Calculated properties

transition-state theory on r2SCAN+rVV10 predicts that the reaction O-Hf(OiPr)3* → O-HfH(OiPr)2* + Me2C=O (β-hydride elimination; following O-H* + Hf(OiPr)4 → O-Hf(OiPr)3* + iPrOH; the grafted Hf is bonded to one O and one OH of the surface) on α-cristobalite SiO2(101) with 4.9 single silanols per nm² (1.63 nm² cell) (remark: not checked against measurements; the products lie above the transition state) has a log10 of the rate constant of crossing the barrier in s⁻¹ (100 °C) of -7.5, a log10 of the rate constant of crossing the barrier in s⁻¹ (200 °C) of -3.1, a log10 of the rate constant of crossing the barrier in s⁻¹ (300 °C) of -0.3 and a log10 of the rate constant of crossing the barrier in s⁻¹ (400 °C) of 1.8.

transition-state theory on r2SCAN+rVV10 predicts that the etch step (*N)3SiF + HCl(g) → (*N)2SiClF + *NH (HCl breaking the Si-N back bond) on amorphous Si$_3$N$_4$ surface terminated with 4.3 NH$_2$ and 4.3 NH per nm² (at the Si that starts bonded to F at 1.60, N at 1.73, N at 1.76 and N at 1.78 Å, whose 1.73 Å bond breaks, 1.16 nm² cell) (remark: this method missed its lab check on barriers; a higher saddle may lie on the way; a lower path may exist; a proton is already shared or passed in the adsorbed state; its edge-sharing tetrahedra may be unusually reactive; one patch of a glass that a learned potential made; one site of one small amorphous model; the surface is metastable, as it has a lower form) has a log10 of the rate constant of crossing the barrier in s⁻¹ (from the adsorbed state, 25 °C) of -15.0, a log10 of the rate constant of crossing the barrier in s⁻¹ (from the adsorbed state, 250 °C) of -3.2 and a log10 of the rate constant of crossing the barrier in s⁻¹ (from the adsorbed state, 600 °C) of 3.1.

transition-state theory on rev-vdW-DF2//r2SCAN+rVV10 predicts that the reaction Si-H* + AlEt3 → Si-Et* + AlHEt2 (ligand's swap with surface hydrogen) on Si(100)-2×1 slab with the dangling bond of every dimer atom saturated by one H (1.18 nm² cell) (remark: not checked against measurements) has a log10 of the rate constant of crossing the barrier in s⁻¹ (from the adsorbed state, 100 °C) of -0.7, a log10 of the rate constant of crossing the barrier in s⁻¹ (from the adsorbed state, 200 °C) of 1.8, a log10 of the rate constant of crossing the barrier in s⁻¹ (from the adsorbed state, 300 °C) of 3.5 and a log10 of the rate constant of crossing the barrier in s⁻¹ (from the adsorbed state, 400 °C) of 4.6.

transition-state theory on ωB97M-V//r2SCAN+rVV10 with a CCSD(T) cluster correction gives the reaction GeH3* → GeH* + H2(g) (elimination from an adsorbed fragment; the group's H leaves with one of its own H atoms) at two bonded surface atoms (Ge-GeH3 and Ge-H) on otherwise H-terminated Ge(110) (1.36 nm² cell) (remark: not checked against measurements; a higher saddle may lie on the way; a lower path may exist; the surface rearranged as it relaxed) a log10 of the rate constant of crossing the barrier in s⁻¹ (300 °C) of -2.8, a log10 of the rate constant of crossing the barrier in s⁻¹ (400 °C) of -0.4 and a log10 of the rate constant of crossing the barrier in s⁻¹ (500 °C) of 1.4.